Calculated properties

With r2SCAN+D3(BJ), we obtain for CdCl2-type CdBr2 (No. 166) (uniaxially strained by +3% along [11-20]) an electron effective mass of 0.29 mₑ. Calculations on trigonal GaAl2PAs2 (No. 156) with DFT-PBEsol yield an electron effective mass of 0.33 mₑ. With DFT-PBEsol, we obtain for cubic BN (No. 216) an electron effective mass of 0.38 mₑ. Calculations on rhombohedral HfSiC2 (No. 160) with rSCAN (remark: doubtful) yield an electron effective mass of 0.69 mₑ. Calculations on rock-salt MgSe (Fm-3m) (+3% uniaxial strain along [110]) with DFT-PBE yield an electron effective mass of 0.29 mₑ. Calculations on rhombohedral LiBiSe2 (No. 166) with vdW-DF-C09 yield an electron effective mass of 0.18 mₑ. Calculations on ilmenite MgTiO3 (using the MgGeO3 cell parameters) with DFT (LDA) (remark: doubtful) yield an electron effective mass of 3.26 mₑ. Calculations on trigonal ordered AlP0.5Sb0.5 (No. 156) (external pressure of 1 GPa) with DFT-PBEsol (remark: doubtful: the gap is so narrow that the bands may be inverted) yield an electron effective mass of 0.17 mₑ.